α-aluminium oxide, carbon–vacancy complex (CAl–VAl), charge 0, spin 1, about C1 symmetry, nucleus: O with 4 Al at 1.85 to 2.07 Å, 2.45 Å from the atom with the most spin by DD-PBE0 on HSE06 geometries (remark: the ground state is unsure; the sign means little, as η is near 1) → quadrupole coupling eQVzz/h of ¹⁷O 0.82 MHz
hexagonal La2O3 (space group P-3m1), interstitial O, charge +1, spin 1/2, about Ci symmetry, nucleus: O with 1 O at 1.32 Å and 3 La at 2.55 to 2.60 Å, part of the defect and with the most spin, mean of 2 alike by PBEsol on HSE06 geometries (remark: this charge is never the stable one; the sign means little, as η is near 1) → quadrupole coupling eQVzz/h of ¹⁷O 12.5 MHz
quartz (silicon(IV) oxide) (space group P3₂21), aluminum–copper complex (Al_Si–Cuᵢ), charge +1, spin 1/2, about C1 symmetry, nucleus: O with 2 Si at 1.63 to 1.64 Å, 2.62 Å from the atom with the most spin by r²SCAN on HSE06 geometries → quadrupole coupling eQVzz/h of ¹⁷O -4.67 MHz, net spin on the atom (in its Voronoi cell) 0.018 electrons
monoclinic hafnium dioxide (space group P2₁/c), lanthanum incorporated on the hafnium sublattice (LaHf), charge 0, spin 1/2, about C1 symmetry, nucleus: O with 2 Hf at 2.04 to 2.10 Å, 1 O at 2.10 Å and 1 La at 2.36 Å, with the most spin by r²SCAN on HSE06 geometries → quadrupole coupling eQVzz/h of ¹⁷O -7.37 MHz, net spin on the atom (in its Voronoi cell) 0.460 electrons